| Compound | Space group | System | Theory | Remark | Result |
|---|---|---|---|---|---|
| α-Mg2C3 | - | Zn substitutional on C (Zn_C) (2-fold site), substitution level 1/24 | revTPSS | doubtful: the moment doesn't fit the electron count, so bands are partly filled on this k-mesh | total spin magnetic moment of the cell 1.845 μ_B; largest local spin magnetic moment μ_spin 0.182 μ_B |
| RhTe6Br3 | R-3c | S substituting for Br, 1 in 12 | HSE06+D3(BJ) | - | computed max. energy gap near E_F 1.342 eV; computed HOMO-LUMO energy gap ΔE_HL 0.062 eV; total spin magnetic moment of the cell 1 μ_B; largest local spin magnetic moment μ_spin 0.188 μ_B |
| V4Pd(010) | Fmmm | thickness t = 6.4 Å | HSE06 | - | vacuum work function 4.99 eV |
| CsRbK2OI2 | I4mm | neutral missing Rb atom (v_Rb), 35-atom simulation cell | r2SCAN+D3(BJ) | - | total spin magnetic moment of the cell 1 μ_B; largest local spin magnetic moment μ_spin 0.516 μ_B |
| Ce4Rh12Si | Im-3m | neutral Rh vacancy (9-fold site), 34-atom cell, from the pure elements | HSE06 | doubtful: it includes the strain energy of another functional's geometry | formation energy E_f 1.13 eV |
| Cs2TiF6 | Fm-3m | - | PBEsol | - | formation energy -3.30 eV per atom |
| Ti3NTe | Cmcm | neutral missing Ti atom (v_Ti) (site 1 of 2), 30-atom supercell, elemental reference states | optPBE-vdW | doubtful: it includes the strain energy of another functional's geometry | formation energy E_f 2.03 eV |
| HfCuAl2 | P4/mmm | vanadium substitutional on Hf, substitution level 1/8 | HISS | - | mean density of states in a window of roughly ±0.4 eV centred on E_F 0.278 states/eV per atom |
| theta-Al2O3 | C2/m | Sc substitutional on Al (Sc_Al) (6-fold site), substitution level 1/24 | HSE06 | - | a-axis lattice constant 11.87 Å; b lattice parameter 2.927 Å; c 5.630 Å; mean dopant–neighbour distance over the 6 closest atoms 2.070 Å; relative change in mean atomic volume 1.582 % |
| Y3Cu4Si2(001) | C2/m | thickness t = 15.3 Å | PET-OMat-S (machine-learned potential) | doubtful: the cells may differ in a second way, such as a distortion that only some of them made, so their differences needn't come from the stated change | surface energy σ 1.04 J m-2 |
| Mg2SiO4 | P-3m1 | Zr substitutional on Mg (Zr_Mg) (site 1 of 2), substitution level 1/8 | mBJ | - | total spin magnetic moment of the cell 2 μ_B; largest local spin magnetic moment μ_spin 1.405 μ_B |
| RhPoBr | C2/m | 2D form, 3L | HSE06+D3 | - | average nearest-neighbor distance 2.632 Å; z_max − z_min of the atomic positions 14.96 Å; average interlayer spacing 6.027 Å |
| RuRhNi2(100) | I-4m2 | thickness t = 7.2 Å | HSE12s | - | vacuum work function 5.02 eV |
| Ge6TeS5 | Cm | - | rev-vdW-DF2 | - | directional harmonic mean hole mass ⟨1/m_h*⟩⁻¹ 0.223 m_0 |
| MnCN2 | R-3m | P substitutional on N (P_N), substitution level 1/16 | MACE-MPA-0 (machine-learned potential) | - | substitutional energy 1.96 eV |
| HfZrMoZn | P4mm | (110) surface, 11.9 Å film | r²SCAN | - | mean density of states in a window of roughly ±0.2 eV centred on E_F 0.965 states/eV per atom |
| TiCu2Ag2Al | Amm2 | - | HSE06 | doubtful: it includes the strain energy of another functional's geometry | formation energy -0.06 eV per atom |
| Cu2NiO3 | Pmmn | (010) surface, 18.7 Å film | PBEsol+SOC | not the ground state | total magnetic moment per atom 0.26 μB/atom |
| pyrite-type SiN2 | - | - | DD-PBE0 | - | computed max. energy gap near E_F 6.846 eV; computed HOMO-LUMO energy gap ΔE_HL 6.846 eV |
| beta-MoB2 | R-3m | Al substitutional on Mo (Al_Mo), substitution level 1/8 | rev-vdW-DF2 | - | mean density of states in a window of roughly ±0.4 eV centred on E_F 0.236 states/eV per atom |
| KTlCdSnTe4(010) | I222 | thickness t = 8.4 Å | HISS | - | electron affinity 3.87 eV |
| Fe9AlGa2 | P-3m1 | - | HSE06 | - | mean density of states in a window of roughly ±0.4 eV centred on E_F 0.447 states/eV per atom; spin polarization near the Fermi level -43.15 %; maximum zone-centre vibrational frequency of the computational cell 338.2 cm-1; largest local spin magnetic moment μ_spin 3.046 μ_B; energy of mixing ΔE_mix (reference states: Fe3Ga and Fe3Al, both in space group Pm-3m) 0.578 meV per atom |
| MoVS3Se | Pm | 2D form, 2L | rVV10 | doubtful | vacuum work function 5.74 eV |
| titanite-type CaGe2O5 | C2/c | Ta substituting for Ge (6-fold site), 1 in 8 | PET-MAD-S 1.6 (machine-learned potential) | - | substitutional energy -3.82 eV |
| V3FeGaSe8 | R3m | - | r²SCAN | - | mean density of states in a window of roughly ±0.4 eV centred on E_F 0.375 states/eV per atom; spin polarization near the Fermi level -30.21 %; largest local spin magnetic moment μ_spin 3.041 μ_B |
| SnGeO3 | Cmcm | - | MACE-MPA-0+D3(BJ) (machine-learned potential) | - | cell volume per atom 13.3 Å³/atom |
| PbHgSSe | P3m1 | Ga substitutional on Pb (Ga_Pb), substitution level 1/9 | HSE06 | - | computed max. energy gap near E_F 1.313 eV; computed HOMO-LUMO energy gap ΔE_HL 0.000 eV |
| Heusler Zr2TiAl | - | - | r²SCAN | - | mean density of states in a window of roughly ±0.4 eV centred on E_F 0.737 states/eV per atom; spin polarization near the Fermi level -14.72 %; largest local spin magnetic moment μ_spin 1.785 μ_B |
| Zr2TaRh | P4/mmm | neutral Zr-on-Ta antisite, 32-atom cell | PBEsol | - | mean density of states in a window of roughly ±0.4 eV centred on E_F 0.914 states/eV per atom |
| Ti3TaAl4 | C2/m | Ga substitutional on Al (Ga_Al) (site 1 of 2), substitution level 1/16 | SevenNet-0 (machine-learned potential) | - | substitutional energy -0.09 eV |
| Ti6O | C2/m | B substitutional on O (B_O), substitution level 1/4 | r²SCAN | - | a-axis lattice constant 5.121 Å; b lattice parameter 8.881 Å; c 4.787 Å; mean dopant–neighbour distance over the 6 closest atoms 2.166 Å; relative change in mean atomic volume 1.700 % |
| PtSbSe | Pmn2_1 | - | PBEsol | - | mean density of states in a window of roughly ±0.2 eV centred on E_F 0.500 states/eV per atom |